DFT results

Rb2Mg6O7 (P42/mnm) was studied in HSE06 hybrid DFT, where its net spin moment equals 0.00 μB per atom. Within optB86b-vdW, MgBi₂ (#139) is found to have a net spin moment of 0.00 μB per atom.